We ran r2SCAN on Co2NbSi in Fm-3m, No. 225 and found that its maximum magnetic moment on an individual atom is 1.41 Bohr magnetons, its saturation magnetic polarisation J_s is 0.68 T, its absolute value of the spin polarization at E_F is 80 % and its lowest energy among non-FM spin configurations, referenced to FM is 79.1 meV per magnetic atom. We ran r2SCAN+U+rVV10 on Rb2CuCoCl6 in P4/mmm and found that its magnetic moment is 0.21 μB per atom. When Li2Se3Sn (monoclinic) is measured, the density is 4.078 g/cm³ (single crystal, calculated from X-ray cell). We ran r2SCAN+rVV10 on Li2Se3Sn in P-31m, No. 162 and found that its density is 4.95 g cm⁻³, its E_compound − E_competing phases is 26 meV per atom and its atomization energy per atom is 3.39 eV/atom. We ran r2SCAN on AcAgO2 in R-3m, No. 166 and found that its E_f is -2.32 eV/atom.